{"formula": "FeSi-type GaPt", "xc": "DFT (PBEsol)", "density ρ [g/cm^3]": 14.92, "total DOS at the Fermi energy [per eV per atom]": 0.22}
{"formula": "GeSc6Se5", "sg": "C2/m, #12", "xc": "r2SCAN meta-GGA", "density ρ [g/cm^3]": 4.96, "energy above the lowest-energy combination of other phases [meV atom⁻¹]": 0, "E_coh per atom [eV per atom]": 5.11, "total DOS at the Fermi energy [per eV per atom]": 0.51}